Calculated properties

NbRu₃O₈ (niobium ruthenium oxide) (C2/m), 10 GPa by GGA-PBEsol => mean density of states in a window of roughly ±0.4 eV centred on EF 0.679 states/eV per atom
Nb8Sn3AuC4 (Imm2), at 1.5 GPa by GGA-PBEsol => mean density of states in a window of roughly ±0.4 eV centred on EF 0.495 states/eV per atom
NbPd₆Cu intermetallic (Amm2), under biaxial strain of +2% in the (010) plane by r²SCAN => mean density of states in a window of roughly ±0.4 eV centred on EF 0.699 states/eV per atom, strain energy 11.32 meV/atom, average in-plane normal stress (+ tensile, − compressive) 5.952 GPa
Ni4CuAgIn6 (P2/m) by r²SCAN => mean density of states in a window of roughly ±0.4 eV centred on EF 0.434 states/eV per atom